formula  case  method  remark  ¹⁷O quadrupolar coupling constant C_Q [MHz]
amorphous InGaZnO$_4$ with a low mass density of 5.24 g cm⁻³  O atom (bonded to 2 In and 1 Zn at 1.92 to 2.14 Å), pristine structure from quench run 7  r2SCAN with semicore states  such values missed their lab check; a learned potential made the glass  4.43